Relaxed structures from a DFT study of these cases:
- an N vacancy with added H near the interface of Al2SiO5 on GaN(0001)
- an N vacancy near the interface of Al2SiO5 on GaN(0001)

They can include metastable forms and reference structures, such as a clean host or a free molecule. Learned potentials proposed many of the starting structures, and made any amorphous part.

A periodic cell (Al30Ga75H5N74O76Si15, charge +4), relaxed in r2SCAN:
275
Lattice="11.4785 0 0 -0.4415 11.47 0 0.5053 -0.5656 23.5528" pbc="T T T"
N 3.574 0.94 0.048
N 0.454 1.681 0.104
N 2.672 3.982 0.097
N 8.043 5.556 0.083
N 10.257 7.849 0.071
N 7.211 8.608 0.08
N 0.968 10.146 0.056
N 9.362 10.877 0.108
Ga 5.369 1.508 0.507
Ga 3.589 7.55 0.542
Ga 8.45 0.716 0.563
Ga 7.547 3.753 0.596
Ga 4.479 4.53 0.594
Ga 1.387 5.322 0.623
Ga 9.845 6.016 0.621
Ga 6.664 6.829 0.645
Ga 5.816 9.828 0.589
Ga 2.789 10.569 0.605
Ga 2.234 2.21 0.71
Ga 10.688 3.024 0.698
Ga 0.56 8.338 0.664
Ga 8.918 9.083 0.745
Ga -0.349 11.387 0.743
N 8.453 0.692 2.53
N 5.383 1.456 2.498
N 2.279 2.203 2.642
N 10.674 2.991 2.635
N 7.576 3.75 2.553
N 4.494 4.507 2.57
N 1.403 5.306 2.587
N 9.802 6.045 2.584
N 6.7 6.816 2.603
N 3.594 7.571 2.55
N 0.538 8.341 2.607
N 5.824 9.888 2.554
N 2.738 10.629 2.579
N 8.925 9.106 2.664
N -0.366 11.387 2.666
Ga 6.694 0.19 3.189
Ga 3.63 0.934 3.205
Ga 8.893 2.476 3.197
Ga 5.812 3.238 3.181
Ga 2.729 4.014 3.194
Ga 11.124 4.782 3.227
Ga 8.024 5.539 3.199
Ga 4.924 6.302 3.181
Ga 1.862 7.071 3.237
Ga 10.252 7.821 3.241
Ga 7.134 8.599 3.216
Ga 4.058 9.346 3.185
Ga 0.983 10.12 3.243
Ga 9.333 10.899 3.249
Ga 0.513 1.707 3.263
N 6.705 0.181 5.168
N 3.62 0.938 5.2
N 0.52 1.7 5.225
N 8.907 2.468 5.165
N 5.82 3.236 5.156
N 2.728 4.002 5.173
N 11.127 4.766 5.181
N 8.026 5.535 5.167
N 4.933 6.305 5.158
N 1.854 7.071 5.199
N 10.243 7.833 5.203
N 7.133 8.602 5.18
N 4.059 9.359 5.17
N 0.97 10.125 5.209
N 9.345 10.895 5.205
Ga 11.553 -0.087 5.826
Ga 8.466 0.696 5.809
Ga 5.394 1.459 5.776
Ga 2.288 2.226 5.787
Ga 10.669 2.987 5.792
Ga 7.589 3.749 5.772
Ga 4.498 4.525 5.762
Ga 1.41 5.283 5.79
Ga 9.798 6.037 5.78
Ga 6.696 6.815 5.782
Ga 3.627 7.579 5.801
Ga 0.531 8.341 5.821
Ga 8.896 9.103 5.802
Ga 5.815 9.865 5.808
Ga 2.737 10.611 5.804
N 7.598 3.74 7.747
N 4.5 4.529 7.737
N 9.815 6.023 7.734
N 11.546 -0.097 7.817
N 8.476 0.691 7.784
N 5.388 1.457 7.777
N 2.284 2.216 7.818
N 10.683 2.977 7.766
N 1.418 5.28 7.756
N 6.701 6.821 7.759
N 3.631 7.589 7.775
N 0.538 8.354 7.798
N 8.891 9.1 7.773
N 5.808 9.865 7.798
N 2.726 10.615 7.832
Ga 3.625 0.935 8.246
Ga 5.823 3.269 8.33
Ga 8.039 5.544 8.321
Ga 10.226 7.814 8.334
Ga 6.719 0.17 8.375
Ga 0.49 1.69 8.38
Ga 8.925 2.476 8.382
Ga 2.748 4.033 8.353
Ga 11.138 4.76 8.365
Ga 4.943 6.307 8.385
Ga 1.872 7.063 8.371
Ga 7.139 8.591 8.426
Ga 0.95 10.125 8.439
Ga 9.327 10.862 8.423
Ga 4.062 9.341 8.451
N 6.706 0.184 10.348
N 5.808 3.268 10.301
N 11.174 4.736 10.349
N 8.055 5.552 10.264
N 1.885 7.059 10.318
N 10.233 7.792 10.26
O 3.633 0.928 10.385
N 0.5 1.663 10.39
N 8.95 2.481 10.378
N 2.765 4.014 10.351
N 4.937 6.302 10.365
N 7.123 8.598 10.432
N 9.29 10.851 10.419
N 4.043 9.364 10.478
N 0.938 10.156 10.529
Ga 2.234 2.269 10.81
Ga 5.475 1.492 10.877
Ga 7.609 3.802 10.857
Ga 9.821 6.025 10.875
Ga 6.716 6.778 10.946
Ga 0.499 8.27 10.883
Ga 8.461 0.711 10.989
Ga 10.7 2.994 11.006
Ga 4.524 4.548 10.961
Ga 1.436 5.309 10.954
Ga 8.931 9.014 11.05
Ga 11.439 -0.092 11.065
Ga 3.611 7.528 11.092
Ga 5.832 9.887 11.057
Ga 2.711 10.572 11.062
O 0.386 7.774 12.634
H 9.237 8.789 12.554
O 2.339 2.023 12.681
O 7.543 3.8 12.706
O 9.791 5.559 12.71
O 6.811 6.373 12.734
O 5.442 1.736 12.761
O 11.051 0.344 12.944
O 8.309 1.021 12.89
O 4.244 4.176 12.898
O 1.323 5.291 12.879
O 3.531 7.194 12.887
O 5.616 10.315 12.857
O 11.219 3.062 12.99
O 3.036 10.969 13.034
H 4.022 10.72 13.151
Al 3.93 2.414 13.346
Al 7.119 2.244 13.409
Al 0.714 1.634 13.457
Al 11.203 4.791 13.47
Al 8.187 5.383 13.542
Al 2.308 6.453 13.819
Al 9.476 0.194 13.992
O 0.907 9.879 13.974
Si 0.368 8.377 14.09
O 8.091 10.045 14.071
Si 6.379 10.031 14.268
Al 6.342 6.979 14.359
Si 4.4 4.604 14.491
Si 2.075 10.841 14.468
O 8.085 6.98 14.687
O 1.692 0.815 14.791
O 5.936 8.578 14.771
O 8.705 4.453 14.939
O 5.652 5.45 14.917
O 4.027 3.029 15.02
O 1.362 7.413 14.986
O 10.538 8.109 14.971
Al 8.815 8.534 14.983
O 6.992 2.454 15.061
O 3.101 5.404 15.104
O 11.2 5.217 15.212
O 6.486 -0.315 15.344
O 9.891 0.906 15.51
O 3.102 10.436 15.59
Si 9.788 4.761 16.018
Al 11.525 6.791 16.328
O 8.824 9.41 16.437
Si 6.615 2.559 16.568
O 1.609 2.797 16.641
Al 1.2 0.907 16.663
O 0.457 10.63 16.651
Al 3.54 2.397 16.817
O 10.162 3.366 16.803
O 5.255 1.684 16.872
Al 3.063 5.405 16.937
O 9.761 6.137 16.945
Al 6.318 -0.016 17.024
Al 9.532 1.398 17.159
O 6.63 3.974 17.265
O 1.462 5.988 17.277
Al 3.045 10.667 17.339
O 2.826 0.84 17.4
O 7.603 1.415 17.422
O 3.898 3.977 17.634
O 3.851 6.838 17.637
O 0.219 8.04 17.619
Al 0.256 3.203 17.675
O 6.721 6.862 17.795
O 11.355 1.396 17.932
Si 0.526 9.606 17.886
Si 8.392 9.693 17.924
O 6.798 10.095 17.933
O 2.185 9.313 18.112
O 4.569 10.88 18.111
O 9.457 -0.23 18.311
Al 8.457 6.684 18.262
Al 2.037 7.437 18.334
Si 5.29 6.984 18.538
Al 5.515 4.111 18.616
O 8.718 8.373 18.785
O 9.163 2.501 19.079
O 11.358 4.094 19.097
O 8.831 5.227 19.217
O 11.36 10.262 19.174
Al 10.848 0.199 19.317
O 4.994 8.366 19.321
Al 5.582 10.037 19.292
Al 7.549 1.769 19.46
O 5.255 5.621 19.484
O 6.159 2.808 19.594
Si 9.782 4.003 19.554
O 2.026 6.988 19.957
O 7.131 0.133 20.058
O 10.669 0.937 20.956
O 5.344 10.055 21.119
O 10.123 3.717 21.178
O 1.706 -0.356 21.326
O 7.751 2.154 21.283
O 1.415 2.579 21.318
O 2.305 4.748 21.273
O 9.347 7.247 21.322
O 8.015 9.805 21.333
O 4.605 2.661 21.41
O 6.634 4.536 21.449
Si 2.351 6.389 21.429
O 6.317 7.501 21.362
O 2.877 9.049 21.358
Si 6.228 2.99 21.54
O 0.282 6.041 21.454
O 3.991 6.713 21.476
Al 4.56 8.466 21.535
O 0.181 8.663 21.46
Si 6.765 10.786 21.54
Al 0.453 4.234 21.563
Al 5.595 5.91 21.56
Al 9.469 2.129 21.706
Al 7.902 8.098 21.746
Al 0.837 1.017 21.811
Al 3.04 3.24 21.801
Si 1.475 9.603 21.83
Si 10.84 7.317 21.865
H 4.025 0.373 22.58
H 8.5 5.008 22.615
H 9.871 10.237 22.641
N 7.187 -0.324 23.282
N 6.31 2.708 23.409
N 2.279 6.537 23.36
N 9.449 1.937 23.535
N 11.654 4.176 23.502
N 5.436 5.731 23.545
N 4.599 8.754 23.505

A periodic cell (Al30Ga75H5N74O76Si15, charge +4), relaxed in r2SCAN:
275
Lattice="11.4785 0 0 -0.4415 11.47 0 0.5053 -0.5656 23.5528" pbc="T T T"
N 3.576 0.942 0.048
N 0.458 1.682 0.106
N 2.676 3.983 0.094
N 8.047 5.557 0.083
N 10.265 7.85 0.074
N 7.215 8.608 0.074
N 0.972 10.147 0.056
N 9.365 10.877 0.107
Ga 5.372 1.507 0.503
Ga 3.592 7.55 0.54
Ga 8.449 0.714 0.558
Ga 7.55 3.754 0.593
Ga 4.483 4.531 0.592
Ga 1.392 5.325 0.621
Ga 9.849 6.017 0.621
Ga 6.667 6.831 0.643
Ga 5.82 9.828 0.584
Ga 2.793 10.572 0.606
Ga 2.237 2.213 0.711
Ga 10.691 3.026 0.697
Ga 0.568 8.338 0.666
Ga 8.921 9.082 0.742
Ga -0.346 11.388 0.743
N 8.453 0.694 2.527
N 5.383 1.46 2.497
N 3.594 7.577 2.548
N 2.279 2.208 2.645
N 10.676 2.995 2.634
N 7.577 3.755 2.55
N 4.494 4.512 2.569
N 1.404 5.312 2.588
N 9.803 6.049 2.584
N 6.7 6.82 2.601
N 0.541 8.346 2.609
N 5.824 9.892 2.55
N 2.739 10.634 2.58
N 8.926 9.109 2.663
N -0.364 11.391 2.666
Ga 6.694 0.193 3.187
Ga 3.63 0.939 3.206
Ga 8.893 2.48 3.193
Ga 5.813 3.243 3.177
Ga 2.729 4.02 3.194
Ga 11.125 4.787 3.227
Ga 8.025 5.544 3.196
Ga 4.923 6.308 3.18
Ga 1.865 7.077 3.24
Ga 10.254 7.826 3.241
Ga 7.133 8.604 3.215
Ga 4.059 9.351 3.186
Ga 0.985 10.125 3.244
Ga 9.334 10.902 3.246
Ga 0.512 1.711 3.264
N 6.701 0.186 5.168
N 3.616 0.947 5.204
N 0.517 1.707 5.229
N 8.905 2.475 5.16
N 5.817 3.245 5.151
N 2.724 4.011 5.176
N 11.124 4.773 5.182
N 8.025 5.543 5.164
N 4.927 6.316 5.156
N 1.854 7.082 5.205
N 10.245 7.842 5.203
N 7.13 8.61 5.179
N 4.054 9.368 5.171
N 0.971 10.134 5.212
N 9.346 10.901 5.202
Ga 11.553 -0.083 5.831
Ga 8.465 0.701 5.803
Ga 5.393 1.469 5.773
Ga 2.283 2.236 5.787
Ga 10.664 2.994 5.791
Ga 7.587 3.757 5.768
Ga 4.496 4.536 5.759
Ga 1.406 5.294 5.79
Ga 9.795 6.047 5.779
Ga 6.692 6.821 5.78
Ga 3.627 7.59 5.812
Ga 0.531 8.354 5.827
Ga 8.894 9.109 5.8
Ga 5.809 9.871 5.813
Ga 2.736 10.619 5.811
N 7.594 3.75 7.74
N 4.494 4.543 7.731
N 9.811 6.038 7.735
N 11.546 -0.092 7.826
N 8.473 0.696 7.773
N 5.385 1.472 7.775
N 2.273 2.23 7.834
N 10.674 2.986 7.769
N 1.408 5.296 7.759
N 6.692 6.824 7.752
N 3.63 7.609 7.791
N 0.539 8.376 7.805
N 8.888 9.107 7.766
N 5.794 9.87 7.802
N 2.724 10.635 7.845
Ga 3.624 0.955 8.236
Ga 5.819 3.285 8.328
Ga 2.746 4.055 8.345
Ga 8.032 5.554 8.317
Ga 10.227 7.831 8.336
Ga 6.716 0.176 8.366
Ga 0.474 1.696 8.379
Ga 8.911 2.48 8.377
Ga 11.126 4.77 8.362
Ga 4.938 6.315 8.398
Ga 1.868 7.08 8.373
Ga 7.134 8.593 8.417
Ga 9.321 10.868 8.42
Ga 4.049 9.364 8.486
Ga 0.958 10.142 8.47
N 6.704 0.186 10.322
N 5.807 3.287 10.29
N 2.749 4.039 10.342
N 8.05 5.562 10.258
N 1.881 7.075 10.319
N 10.245 7.813 10.262
O 3.616 1.004 10.446
N 0.476 1.67 10.412
N 8.928 2.477 10.37
N 11.154 4.743 10.353
N 4.925 6.298 10.375
N 7.121 8.589 10.402
N 9.288 10.855 10.409
N 4.012 9.405 10.539
N 0.963 10.182 10.574
Ga 2.2 2.302 10.75
Ga 5.508 1.514 10.872
Ga 7.6 3.813 10.852
Ga 1.416 5.332 10.925
Ga 9.807 6.051 10.864
Ga 6.705 6.783 10.949
Ga 0.509 8.293 10.902
Ga 8.451 0.699 10.991
Ga 10.658 3.002 11.001
Ga 4.515 4.537 11.007
Ga 8.916 9.019 11.04
Ga 11.432 -0.098 11.079
Ga 3.606 7.538 11.107
Ga 5.841 9.885 11.052
Ga 2.728 10.668 11.191
H 9.22 8.806 12.543
O 0.434 7.714 12.64
O 5.524 1.697 12.741
O 7.57 3.793 12.701
O 9.768 5.619 12.703
O 6.806 6.365 12.736
O 2.126 2.417 12.803
O 5.808 10.252 12.814
O 8.326 0.995 12.893
H 1.989 3.399 12.892
O 4.214 4.004 12.853
O 1.319 5.163 12.883
O 3.527 7.084 12.874
O 10.992 0.286 12.954
O 11.054 3.074 13.028
O 3.233 0.161 13.053
Al 3.906 1.966 13.387
Al 7.147 2.232 13.403
Al 11.131 4.811 13.474
Al 8.176 5.378 13.542
Al 0.425 1.637 13.629
Al 2.318 6.359 13.825
O 1.045 9.856 13.883
Al 9.426 0.117 14.008
Si 0.446 8.375 14.079
O 8.124 9.974 14.149
Si 6.384 9.959 14.268
Si 4.387 4.421 14.422
Al 6.302 6.915 14.375
Si 2.036 10.998 14.407
O 8.062 6.943 14.713
O 1.518 0.871 14.848
O 5.618 5.327 14.845
O 5.896 8.52 14.791
O 8.761 4.433 14.911
O 10.595 8.123 14.946
O 4.01 2.843 14.981
O 1.411 7.38 14.98
Al 8.849 8.476 15.016
O 7.026 2.435 15.059
O 3.094 5.25 15.066
O 11.216 5.225 15.212
O 6.525 -0.36 15.335
O 9.951 0.927 15.464
O 3.084 10.583 15.511
Si 9.806 4.757 16.024
Al 0.081 6.779 16.32
O 8.894 9.32 16.492
Si 6.661 2.539 16.569
Al 1.207 0.906 16.713
O 1.64 2.806 16.703
O 0.466 10.623 16.653
Al 3.576 2.36 16.823
O 10.193 3.365 16.809
O 5.306 1.663 16.893
Al 3.088 5.354 16.897
O 9.772 6.134 16.945
Al 6.349 -0.041 17.007
Al 9.566 1.379 17.144
O 6.692 3.953 17.267
O 1.493 5.961 17.257
Al 3.062 10.657 17.273
O 2.842 0.826 17.421
O 7.657 1.393 17.406
O 3.955 3.951 17.599
O 3.874 6.8 17.595
O 0.242 8.019 17.613
Al 0.277 3.212 17.708
O 6.737 6.84 17.768
O 11.359 1.392 17.949
Si 0.555 9.586 17.874
O 6.828 10.078 17.931
Si 8.416 9.66 17.951
O 2.221 9.288 18.05
O 4.585 10.835 18.061
O 9.491 -0.258 18.307
Al 8.464 6.675 18.265
Al 2.08 7.41 18.303
Si 5.305 6.961 18.509
Al 5.552 4.1 18.599
O 8.703 8.35 18.842
O 9.173 2.502 19.095
O 11.364 4.1 19.127
O 8.836 5.224 19.224
O 11.404 10.245 19.171
Al 10.871 0.17 19.327
O 5 8.341 19.289
Al 5.584 10.009 19.266
Al 7.564 1.76 19.462
O 5.271 5.607 19.466
O 6.173 2.798 19.591
Si 9.782 4.002 19.571
O 2.044 6.98 19.932
O 7.138 0.125 20.046
O 10.678 0.925 20.957
O 5.35 10.038 21.094
O 10.123 3.718 21.194
O 1.716 -0.356 21.329
O 7.755 2.142 21.287
O 1.421 2.578 21.316
O 2.311 4.745 21.267
O 9.355 7.233 21.333
O 8.022 9.802 21.331
O 4.61 2.657 21.406
O 6.638 4.532 21.445
Si 2.351 6.388 21.414
O 6.321 7.498 21.357
O 2.877 9.037 21.354
Si 6.233 2.985 21.536
O 0.305 6.05 21.452
O 3.995 6.707 21.467
Al 4.562 8.459 21.538
O 0.181 8.667 21.461
Si 6.766 10.778 21.526
Al 0.46 4.235 21.556
Al 5.6 5.907 21.555
Al 9.474 2.121 21.705
Al 7.909 8.093 21.737
Al 0.845 1.017 21.814
Al 3.046 3.24 21.798
Si 1.48 9.601 21.83
Si 10.848 7.318 21.869
H 4.023 0.376 22.58
H 8.507 5.011 22.615
H 9.875 10.236 22.641
N 7.185 -0.328 23.271
N 6.313 2.707 23.408
N 2.286 6.538 23.357
N 9.453 1.935 23.535
N 11.659 4.178 23.5
N 5.44 5.732 23.541
N 4.602 8.755 23.502

A periodic cell (Al30Ga75H5N74O76Si15, charge +4), relaxed in r2SCAN:
275
Lattice="11.4785 0 0 -0.4415 11.47 0 0.5053 -0.5656 23.5528" pbc="T T T"
N 3.573 0.945 0.051
N 0.455 1.685 0.106
N 2.672 3.987 0.098
N 8.043 5.561 0.086
N 10.259 7.854 0.076
N 7.209 8.612 0.079
N 0.967 10.151 0.058
N 9.36 10.881 0.11
Ga 5.368 1.512 0.508
Ga 3.585 7.552 0.548
Ga 8.445 0.719 0.563
Ga 7.547 3.758 0.595
Ga 4.478 4.535 0.597
Ga 1.387 5.329 0.623
Ga 9.845 6.021 0.624
Ga 6.663 6.835 0.648
Ga 5.815 9.832 0.591
Ga 2.787 10.576 0.61
Ga 2.233 2.217 0.712
Ga 10.688 3.029 0.698
Ga 0.562 8.342 0.668
Ga 8.916 9.087 0.746
Ga -0.351 11.392 0.745
N 8.45 0.701 2.532
N 5.381 1.466 2.501
N 2.277 2.214 2.644
N 10.673 3.002 2.634
N 7.575 3.761 2.554
N 4.492 4.518 2.573
N 1.402 5.319 2.589
N 9.8 6.056 2.587
N 6.697 6.827 2.606
N 3.591 7.583 2.555
N 0.538 8.353 2.611
N 5.821 9.899 2.557
N 2.736 10.64 2.583
N 8.922 9.116 2.667
N -0.367 11.397 2.667
Ga 6.691 0.2 3.193
Ga 3.628 0.946 3.208
Ga 8.891 2.487 3.195
Ga 5.811 3.249 3.181
Ga 2.726 4.026 3.196
Ga 11.123 4.794 3.227
Ga 8.023 5.551 3.199
Ga 4.921 6.314 3.184
Ga 1.861 7.084 3.243
Ga 10.252 7.833 3.243
Ga 7.131 8.611 3.22
Ga 4.055 9.358 3.191
Ga 0.982 10.132 3.248
Ga 9.333 10.909 3.249
Ga 0.511 1.718 3.265
N 6.7 0.196 5.177
N 3.616 0.956 5.202
N 0.517 1.716 5.226
N 8.905 2.484 5.162
N 5.817 3.253 5.157
N 2.723 4.021 5.173
N 11.124 4.783 5.18
N 8.024 5.553 5.167
N 4.927 6.325 5.161
N 1.853 7.092 5.207
N 10.244 7.853 5.205
N 7.129 8.62 5.187
N 4.053 9.378 5.178
N 0.971 10.144 5.213
N 9.346 10.911 5.206
Ga 11.554 -0.071 5.833
Ga 8.467 0.712 5.805
Ga 5.388 1.478 5.78
Ga 2.284 2.245 5.791
Ga 10.667 3.005 5.79
Ga 7.588 3.766 5.768
Ga 4.493 4.544 5.761
Ga 1.406 5.303 5.792
Ga 9.797 6.056 5.778
Ga 6.691 6.829 5.783
Ga 3.624 7.599 5.814
Ga 0.531 8.365 5.83
Ga 8.895 9.12 5.801
Ga 5.807 9.88 5.816
Ga 2.734 10.633 5.815
N 7.597 3.761 7.742
N 4.494 4.554 7.731
N 9.814 6.05 7.731
N 11.549 -0.077 7.825
N 8.478 0.709 7.78
N 5.382 1.482 7.786
N 2.277 2.243 7.816
N 10.678 3.001 7.762
N 1.411 5.31 7.756
N 6.693 6.835 7.76
N 3.629 7.619 7.795
N 0.54 8.389 7.807
N 8.887 9.121 7.772
N 5.795 9.882 7.817
N 2.725 10.649 7.845
Ga 3.614 0.97 8.269
Ga 5.82 3.301 8.321
Ga 8.041 5.565 8.315
Ga 10.229 7.84 8.333
Ga 6.72 0.194 8.358
Ga 0.485 1.715 8.384
Ga 8.923 2.496 8.376
Ga 2.742 4.06 8.352
Ga 11.132 4.783 8.364
Ga 4.935 6.324 8.398
Ga 1.865 7.09 8.38
Ga 7.138 8.602 8.412
Ga 9.331 10.881 8.423
Ga 4.039 9.375 8.479
Ga 0.959 10.157 8.473
N 6.712 0.205 10.338
N 5.813 3.308 10.29
N 2.752 4.059 10.332
N 11.161 4.763 10.345
N 8.06 5.575 10.255
N 1.88 7.096 10.327
N 10.239 7.826 10.256
O 3.631 1.006 10.411
N 0.479 1.693 10.383
N 8.938 2.496 10.371
N 4.927 6.309 10.377
N 7.12 8.604 10.426
N 9.296 10.866 10.419
N 4.014 9.418 10.556
N 0.968 10.201 10.565
Ga 5.486 1.542 10.827
Ga 2.192 2.342 10.839
Ga 7.61 3.826 10.844
Ga 1.424 5.343 10.946
Ga 9.822 6.061 10.874
Ga 6.708 6.779 10.941
Ga 0.505 8.317 10.896
Ga 8.475 0.726 10.985
Ga 10.68 3.021 11.008
Ga 4.503 4.546 11.004
Ga 8.933 9.031 11.045
Ga 5.833 9.899 10.959
Ga 11.448 -0.066 11.073
Ga 3.604 7.542 11.11
Ga 2.718 10.684 11.221
O 0.328 7.79 12.628
H 9.186 8.786 12.552
O 5.535 1.596 12.747
O 2.202 2.189 12.695
O 7.568 3.795 12.695
O 9.778 5.597 12.708
O 6.82 6.346 12.72
O 4.269 3.955 12.846
H 5.889 -0.115 12.914
O 8.329 0.995 12.901
O 1.295 5.293 12.862
O 3.553 7.107 12.886
O 5.799 10.43 12.868
O 11.046 0.341 12.956
O 11.116 3.079 12.993
O 3.371 -0.022 13.06
Al 3.868 2.009 13.344
Al 7.167 2.253 13.407
Al 0.655 1.68 13.477
Al 11.178 4.806 13.46
Al 8.191 5.372 13.538
Al 2.34 6.367 13.83
O 1.04 9.852 13.924
Al 9.5 0.175 14.005
Si 0.432 8.38 14.084
O 8.134 9.997 14.131
Al 6.296 6.893 14.34
Si 4.38 4.403 14.417
Si 6.459 9.976 14.357
Si 2.094 10.951 14.414
O 5.878 8.528 14.632
O 8.048 6.954 14.706
O 1.596 0.849 14.825
O 5.606 5.327 14.832
O 8.715 4.433 14.93
O 4.007 2.834 14.975
O 1.404 7.375 14.963
O 10.598 8.118 14.986
Al 8.865 8.463 15.018
O 6.992 2.408 15.061
O 3.095 5.244 15.058
O 11.196 5.216 15.206
O 6.068 11.096 15.395
O 9.879 0.885 15.529
O 3.105 10.528 15.553
Si 9.79 4.748 16.018
Al 11.545 6.773 16.312
O 8.8 9.32 16.479
Si 6.632 2.535 16.573
Al 1.186 0.89 16.672
O 1.618 2.793 16.676
O 0.439 10.608 16.653
Al 3.54 2.353 16.808
O 10.171 3.36 16.809
O 5.279 1.654 16.899
Al 3.078 5.352 16.89
O 9.755 6.13 16.937
Al 6.316 -0.018 17.068
Al 9.539 1.377 17.18
O 1.483 5.96 17.246
O 6.654 3.954 17.259
Al 3.04 10.655 17.305
O 2.813 0.819 17.417
O 7.62 1.397 17.434
O 3.926 3.941 17.597
O 3.865 6.797 17.589
O 0.23 8.008 17.615
Al 0.262 3.194 17.692
O 6.721 6.844 17.77
O 11.348 1.38 17.946
Si 0.536 9.578 17.878
Si 8.386 9.659 17.961
O 6.797 10.082 17.962
O 2.2 9.283 18.069
O 4.554 10.848 18.111
O 9.469 -0.268 18.325
Al 8.453 6.668 18.26
Al 2.059 7.405 18.303
Si 5.288 6.956 18.513
Al 5.521 4.093 18.599
O 8.697 8.344 18.834
O 9.166 2.493 19.087
O 11.359 4.092 19.108
O 8.829 5.216 19.218
O 11.385 10.232 19.177
Al 10.865 0.164 19.327
O 4.98 8.332 19.298
Al 5.558 9.999 19.291
Al 7.552 1.767 19.474
O 5.254 5.601 19.466
O 6.162 2.805 19.596
Si 9.782 3.997 19.56
O 2.039 6.974 19.932
O 7.122 0.137 20.068
O 10.674 0.925 20.958
O 5.342 10.034 21.112
O 10.125 3.716 21.184
O 1.712 -0.355 21.327
O 7.754 2.16 21.29
O 1.417 2.579 21.32
O 2.304 4.747 21.273
O 9.348 7.235 21.336
O 8.013 9.802 21.333
O 4.605 2.662 21.412
Si 2.344 6.39 21.417
O 6.313 7.499 21.362
O 2.87 9.032 21.359
Si 6.228 2.992 21.542
O 6.633 4.539 21.45
O 0.298 6.052 21.455
O 3.988 6.705 21.474
O 0.175 8.668 21.465
Si 6.759 10.78 21.536
Al 0.455 4.236 21.561
Al 5.592 5.908 21.564
Al 4.553 8.455 21.55
Al 9.473 2.124 21.707
Al 7.902 8.094 21.742
Al 0.841 1.017 21.813
Al 3.041 3.242 21.802
Si 1.474 9.602 21.832
Si 10.842 7.32 21.871
H 4.022 0.38 22.582
H 8.501 5.016 22.617
H 9.869 10.241 22.643
N 7.181 -0.325 23.279
N 6.309 2.712 23.412
N 2.28 6.542 23.361
N 9.449 1.939 23.537
N 11.653 4.182 23.502
N 5.435 5.736 23.549
N 4.596 8.756 23.51
